Compound	Case	Method	Remark	Result
N_O near the a-Al₂O₃/a-InGaZn₄O₇ interface	site in the amorphous Al₂O₃ film, 0.3 Å off interface 1, bonds to 1 aluminum, 1 gallium and 2 zinc	HSE06	one site in one model; a metastable level; the glass itself may hold the carrier; includes a wider rearrangement of the stack; not converged with the cell's size; this method missed its lab check	(+3/+2) charge transition level above the VBM of amorphous InGaZn₄O₇ 0.67 eV; conduction band minimum of amorphous InGaZn₄O₇ minus the (+3/+2) charge transition level 1.81 eV; (+3/+2) charge transition level above the VBM of amorphous Al₂O₃ 0.54 eV; conduction band minimum of amorphous Al₂O₃ minus the (+3/+2) charge transition level 4.90 eV
interstitial O near the interface of amorphous HfO2 on amorphous InGaZn4O7	1.0 Å into the amorphous InGaZn4O7 from interface 2, bonded to 2 O at charge +2, bonded to 2 Hf + 1 Zn at charge -2	r2SCAN	one site in one model; one charge is only metastable; the glass itself may hold the carrier; the defect moves or rebonds away from this site; the same calculation in HSE06 missed its lab check	(+1/0) charge transition level above the VBM of amorphous InGaZn₄O₇ -0.14 eV